{"formula": "LaRh3B(111) slab", "sg": "Pm-3m", "case": "top layer LaRh3, then B and, on the other side, top layer B, then LaRh3", "xc": "r²SCAN", "mean E_surf [J/m^2]": 1.84, "average isotropic surface stress (positive = tensile) [N/m]": 2.4}
{"formula": "weberite-type Ag2MgInF7(110) slab", "case": "top layer half a layer of F, then F and 2 F", "xc": "r²SCAN", "mean E_surf [J/m^2]": 0.54, "filled surface-state level above Ev [eV]": 0.29, "average isotropic surface stress (positive = tensile) [N/m]": 1.1}
{"formula": "Ca3Au3In(100) slab", "sg": "Pnma", "case": "top layer Ca, then Ca and In and, on the other side, top layer Ca, then Au", "xc": "r²SCAN", "mean E_surf [J/m^2]": 0.83, "average isotropic surface stress (positive = tensile) [N/m]": 0.2}
{"formula": "Rh3ZnIn3(01-12) slab", "sg": "R-3m", "case": "top layer RhZnIn, then Rh2In2 and, on the other side, top layer Rh2In2, then RhZnIn", "xc": "r²SCAN", "mean E_surf [J/m^2]": 1.32, "average isotropic surface stress (positive = tensile) [N/m]": 2.0}
{"formula": "MnTiVSe2S2(201) slab", "sg": "Cm", "case": "top layer half a layer of Mn, then S", "xc": "r²SCAN", "mean E_surf [J/m^2]": 0.56, "average isotropic surface stress (positive = tensile) [N/m]": 0.3}
{"formula": "La2C2Cl(100) slab", "sg": "C2/c", "case": "top layer La, then C and, on the other side, top layer Cl, then La", "xc": "r²SCAN", "mean E_surf [J/m^2]": 0.67, "average isotropic surface stress (positive = tensile) [N/m]": -0.1}
{"formula": "ZrFe6Ge6(10-10) slab", "sg": "P6/mmm", "case": "top layer 2 Ge, then 4 Fe and, on the other side, top layer ZrFe2Ge2, then 2 Ge", "xc": "r²SCAN", "mean E_surf [J/m^2]": 1.49, "average isotropic surface stress (positive = tensile) [N/m]": 1.4}
{"formula": "alpha-CaAlF5(110) slab", "sg": "C2/c", "case": "top layer F, then F and F and, on the other side, top layer F, then F and Ca", "xc": "r²SCAN", "mean E_surf [J/m^2]": 0.85, "filled surface-state level above Ev [eV]": 1.81, "onset of empty surface states below the bulk CB edge [eV]": 0.55, "average isotropic surface stress (positive = tensile) [N/m]": -0.1}
{"formula": "CuTiSn2S5(021) slab", "sg": "Cmc2_1", "case": "top layer Sn, then S and, on the other side, top layer S, then S, Sn and S", "xc": "r²SCAN+rVV10", "mean E_surf [J/m^2]": 0.38, "average isotropic surface stress (positive = tensile) [N/m]": 0.3}
{"formula": "TmCo3B2", "sg": "P6/mmm", "case": "(11-20) surface, ending in TmCoB2 over 2 Co and, on the other side, ending in 2 Co over TmCoB2", "xc": "r²SCAN", "mean E_surf [J/m^2]": 2.90, "average isotropic surface stress (positive = tensile) [N/m]": -1.9}
{"formula": "ScMgCo4(111) slab", "sg": "F-43m", "case": "top layer half a layer of Co, then Sc and, on the other side, top layer half a layer of Co, then Mg", "xc": "r²SCAN", "mean E_surf [J/m^2]": 1.95, "average isotropic surface stress (positive = tensile) [N/m]": 2.2}
{"formula": "Fe3Ga4(11-1) slab", "sg": "C2/m", "case": "top layer FeGa, then FeGa and Ga and, on the other side, top layer Fe, then FeGa", "xc": "r²SCAN", "mean E_surf [J/m^2]": 1.49, "average isotropic surface stress (positive = tensile) [N/m]": 0.9}
{"formula": "CaYAu2Ga4(001) slab", "sg": "Amm2", "case": "top layer Y, then 2 Ga and, on the other side, top layer Ca, then 2 Ga", "xc": "r²SCAN", "mean E_surf [J/m^2]": 1.01, "average isotropic surface stress (positive = tensile) [N/m]": 0.9}
{"formula": "Nb6SbTe", "sg": "Pm-3", "case": "(100) surface, ending in half a plane of Nb over Nb2Sb and, on the other side, ending in half a plane of Nb over Nb2Te", "xc": "r²SCAN", "mean E_surf [J/m^2]": 2.08, "average isotropic surface stress (positive = tensile) [N/m]": 2.0}
{"formula": "4H hexagonal Ag(10-11) slab", "case": "top layer Ag, then Ag and Ag", "xc": "r²SCAN", "mean E_surf [J/m^2]": 0.98, "average isotropic surface stress (positive = tensile) [N/m]": 1.0, "observed": "Ag (Fm-3m): mean surface energy = 1.14 J/m²"}
{"formula": "YCu4Al8(100) slab", "sg": "I4/mmm", "case": "top layer Al, then Al and 4 Cu and, on the other side, top layer YAl4, then Al", "xc": "r²SCAN", "mean E_surf [J/m^2]": 1.09, "average isotropic surface stress (positive = tensile) [N/m]": 2.4}